First-principles data

| compound | space group | theory | cell volume per atom [A^3/atom] |
|---|---|---|---|
| monoclinic NiTa2P | P21/m, monoclinic | DFT-r2SCAN | 14.2 |
| monoclinic GaAcBaS4 | P21/m, monoclinic | r2SCAN+rVV10 | 26.5 |
| monoclinic In2Sr3Ge4 | C2/m, monoclinic | DFT-r2SCAN | 26.8 |
| Y6FeSi2S14 | P3 | DFT-r2SCAN | 20.7 |
| orthorhombic Zn2Y2Ge3 | Cmcm, orthorhombic | DFT-r2SCAN | 19.9 |
| rhombohedral PuY3K3Se8 | R-3m, rhombohedral | r2SCAN+rVV10 | 30.4 |
| monoclinic TiMnSe4 | C2/m, monoclinic | r2SCAN+rVV10 | 21.6 |
| rhombohedral NpBi3Tl3Se8 | R-3m, rhombohedral | r2SCAN+rVV10 | 31.0 |